We ran DD-r2SCAN on a vacancy–carbon defect pair (v_{N}–C_{Si}) in β-silicon nitride (N site surrounded by 3 Si atoms averaging 1.73 Å away, m_tot(q = +1) = 0 μB, m_tot(q = 0) = 1 μB) (remark: such barriers missed their lab check, and real ones can be far lower) and found that its ΔEb for hole capture, q = 0 (classical, from potential energy curves along the configuration coordinate) is 1.30 eV and its Marcus barrier for valence-band hole capture by the 0 charge state is 1.35 eV.